Formula  Space group  Theory  Remark  Result
Na3Zn2IrO6  C2/m  r²SCAN  the magnetic order is undecided  magnetic moment 0.00 μB per atom
tetragonal CsNaMn2As2  P4mm  r²SCAN  -  ΔHf -0.65 eV/atom
sulvanite-type Cu3VTe4  P-43m  HSE  -  calculated band-gap energy 1.15 eV
Ti2VC2  C2/m  r²SCAN  -  ΔHf -0.76 eV/atom